Computed values

RPBE on r2SCAN geometries predicts that a primary knock-on oxygen atom in ZnGaInO₄ (layered, Ga/Zn-ordered structure, axes b < a < c, bonded to 3 In and 1 Zn, 182-atom cell at 0 K, kicked along [-0.74 1 -0.52], 51° from pointing at a bonded neighbour, on a line that passes 0.7 Å from the Ga atom 3.8 Å ahead, one trajectory after a recoil of 17.2 eV) (remark: not checked against measurements; may be off, as a trajectory didn't conserve energy well; may depend on the k-points and the cell's size) has a maximum potential energy along the trajectory relative to the perfect crystal of 11.77 eV. optB88-vdW//rev-vdW-DF2 predicts that *Mo(NH₃)I₂ → *MoI₂ + *NH₃ on β-Mo₂N(001) (Mo/N-terminated) (remark: the same calculation in rev-vdW-DF2 missed its lab check; the barrier may be far too high, as the path may not begin at the reactant's lowest pose) has a reaction barrier measured from the adsorbed reactant of 0.74 eV. r2SCAN ΔSCF on r2SCAN+rVV10 geometries predicts that a Ti atom (in F3Ti; bonded to 3 F, and to 2 O of the surface) of the adsorbed product of the step O-H* + TiF4 → O-TiF3* + HF on hydroxylated anatase TiO2(001), with 4.7 terminal OH per nm² (coverage 0.78 per nm²) (remark: its lab check passed, but had no case like this; the real surface's full reconstruction is left out; the product may have lower forms; less sure for a transition metal in a compound) has an initial-state contribution to the Ti 2p3/2 core-level shift relative to the substrate peak of -0.49 eV. r2SCAN+rVV10//rev-vdW-DF2 gives the reaction CH3CH2OH* → CH3CHOH* + H* on Ir(111) precovered with 2.9 CH2CHCH2 per nm² (1.03 nm² cell) (remark: not checked against measurements) a reaction energy E_rxn, non-interacting separate adsorbates of -0.46 eV. HSE06//r2SCAN+rVV10 predicts that wurtzite ZnO(101̄0) (initially clean) at a coverage of 3.0 HCl/nm² (1.34 nm² cell) has a valence band maximum of the slab's upper half relative to vacuum of -7.64 eV and a lowest unoccupied eigenvalue of the upper half of the slab, aligned to the vacuum level of -4.63 eV. LAK on r2SCAN geometries gives GaAlAs₂ (space group P-4m2) in which S replaces 1.56% of the As atoms (3.4×10²⁰ cm⁻³) (ordered alloy, periodic array of neutral dopants, at the undoped r2SCAN lattice, no spin-orbit coupling) (remark: not checked against measurements; the sampled k-points may miss some valleys) an E_F relative to the CB edge of 0.295 eV. harmonic transition-state theory on r2SCAN+rVV10//rev-vdW-DF2 gives RhCl(CO)₂* + BH₂* → Rh(CO)₂* + BH₂Cl* on Rh(111) (remark: the same calculation in rev-vdW-DF2 missed its lab check on barriers; a ligand is bound by another atom than usual; the slab's lower magnetic state isn't used) a log10 of the backward rate constant in site⁻¹ s⁻¹ at 300 °C and unit coverages of 7.9. HSE06 gives substitutional nitrogen (N_O) with additional hydrogen near the a-SiO₂/a-InGaZnO₄ heterointerface (6.5 Å into the amorphous InGaZnO4 from interface 1) (remark: one site in one model; a metastable level; the glass itself may hold the carrier; this method missed its lab check) a thermodynamic charge-state transition energy (+1/0) measured from the valence band top of amorphous InGaZnO₄ of 0.99 eV. r2SCAN gives a complex of a Sn atom occupying a Hf lattice site and a Ta atom occupying a Hf lattice site (Sn_Hf–Ta_Hf) in monoclinic HfO₂ (charge +1) a Bader charge of one O atom 1.1 Å from the defect center of -1.26 e, a Bader charge of one O atom 1.5 Å from the defect center of -1.30 e, a Bader charge of one O atom 2.5 Å from the defect center of -1.25 e, a Bader charge of one O atom 2.6 Å from the defect center of -1.33 e, an average Bader charge of 2 O atoms 2.8 Å from the defect center of -1.34 e and a Bader charge of one O atom 3.0 Å from the defect center of -1.26 e. HSE06 (relaxed in HSE06) predicts that H interstitial in amorphous In-Hf-O (In:Hf = 5:1) (mean over sites) (remark: a learned potential made the glass; not checked against measurements; some of its traps are shallow in r2SCAN, and may ionise in a larger cell) has an E(OH beside 2 trapped e⁻) − E(hydride) at charge -1 of -0.47 eV. RPBE on r2SCAN geometries gives Bi migration by the vacancy mechanism in TiSi (Pnma) (on Si's site, paired with a vacancy of Si, axes b < c < a, rich limits set by the pure elements or spontaneous vacancies, ignoring other compounds) (remark: the same calculation in r2SCAN missed its lab check; an upper bound; diffusion in real samples may be far faster) a Q with thermal equilibrium vacancies (Ti-rich limit) of 3.28 eV and a Q with thermal equilibrium vacancies (Si-rich limit) of 4.76 eV. r2SCAN+rVV10 with HSE06 band edges predicts that a Zr atom occupying a Cd lattice site (Zr_Cd) in CdMg₃Te₄ (P4̄3m, cubic) (an ordered alloy, in the growth that favours it most, with chemical potentials relative to the elements of -1.17 eV for Zr and 0 eV for Cd) (remark: not checked against measurements) has a defect formation energy of the +2 charge state for E_F at the valence band edge of -0.81 eV, a defect formation energy of the +1 charge state for E_F at the valence band edge of 0.30 eV, a defect formation energy of the 0 charge state for E_F at the valence band edge of 2.25 eV, a defect formation energy of the -1 charge state for E_F at the valence band edge of 5.55 eV, a defect formation energy of the -2 charge state for E_F at the valence band edge of 8.61 eV and a defect formation energy at mid-gap of 1.68 eV.